{"formula": "NiCoLa₂O₆", "sg": "R3̄, rhombohedral", "xc": "DFT-r2SCAN", "lowest optical-branch frequency at the BZ center (negative for an imaginary mode) [1/cm]": 80.14}
{"formula": "ZnPbTe₂", "sg": "P4̄m2, tetragonal", "case": "fixed HgZnTe₂ cell", "xc": "DFT-r2SCAN", "lowest optical-branch frequency at the BZ center (negative for an imaginary mode) [1/cm]": -50.36}
{"formula": "α-B", "sg": "R-3m", "xc": "DFT-r2SCAN", "lowest optical-branch frequency at the BZ center (negative for an imaginary mode) [1/cm]": 487.1, "mean clamped-ion dielectric constant": 9.019, "orientationally averaged refractive index in the long-wavelength limit": 3.003, "birefringence (n_e − n_o)": -0.428, "experimental value": "B (beta-rhombohedral, R-3m): electronic permittivity = 8.4 (polycrystal, short-wavelength side of the 21 um absorption band); B (β-rhombohedral, R-3m): refractive index = 3.3 (at 500 nm)"}
{"formula": "CuRb₄KO₂Se", "sg": "P4/mmm, tetragonal", "xc": "MACE-MPA-0 (machine-learned potential)", "lowest optical-branch frequency at the BZ center (negative for an imaginary mode) [1/cm]": 36.71}
{"formula": "Au2HgSiSSe3", "sg": "Cm", "case": "on the lattice of Ag2HgSiSSe3", "xc": "DFT-HSE06", "lowest optical-branch frequency at the BZ center (negative for an imaginary mode) [1/cm]": 21.15}
{"formula": "BeMg3Te3S", "sg": "Cm", "xc": "DFT-PBEsol", "lowest optical-branch frequency at the BZ center (negative for an imaginary mode) [1/cm]": 63.34, "mean clamped-ion dielectric constant": 5.930, "orientationally averaged refractive index in the long-wavelength limit": 2.435}
{"formula": "MoCo₂Nb₂Ta", "sg": "Cmmm, orthorhombic", "xc": "DFT-r2SCAN", "lowest optical-branch frequency at the BZ center (negative for an imaginary mode) [1/cm]": 67.70}
{"formula": "BeZn2SSe2", "sg": "Imm2", "xc": "PET-OMat-S+D3(BJ) (machine-learned potential)", "lowest optical-branch frequency at the BZ center (negative for an imaginary mode) [1/cm]": 64.57, "isotropic average of the lattice thermal conductivity tensor at 300 K [W m⁻¹ K⁻¹]": 14.49, "isotropic average of the lattice thermal conductivity tensor at 300 K in the absence of isotopic disorder [W m⁻¹ K⁻¹]": 15.19}
{"formula": "Rb₂SBr₄I₂", "sg": "C2/m, monoclinic", "xc": "optB88-vdW", "lowest optical-branch frequency at the BZ center (negative for an imaginary mode) [1/cm]": 18.52}
{"formula": "In3BN2P2", "sg": "P3m1", "xc": "DFT-PBEsol", "lowest optical-branch frequency at the BZ center (negative for an imaginary mode) [1/cm]": 35.20}
{"formula": "Au₂SrSiS₃Se", "sg": "P1, triclinic", "xc": "PET-MAD-S 1.6 (machine-learned potential)", "lowest optical-branch frequency at the BZ center (negative for an imaginary mode) [1/cm]": 30.59}
{"formula": "Li2HgGeS2Te2", "sg": "C2", "xc": "DFT-PBEsol", "lowest optical-branch frequency at the BZ center (negative for an imaginary mode) [1/cm]": 40.33}